ωB97M-V//ωB97X-D3(BJ) run on gaseous Hf(SiCl3)(NMe2)2, name: bis(dimethylamido)(trichlorosilyl)hafnium (remark: not checked against measurements) finished: first adiabatic ionization energy (cation relaxes to a rearranged structure) = 4.98 eV
r2SCAN+rVV10//rev-vdW-DF2 run on surface reaction Al(CH3)3F(ads) + MoF5(ads) → Al(CH3)2F(ads) + Mo(CH3)F5(ads) on Mo(111) (remark: this method puts whole depositions too far uphill) finished: surface reaction energy ΔE, each adsorbate in its own cell = -0.89 eV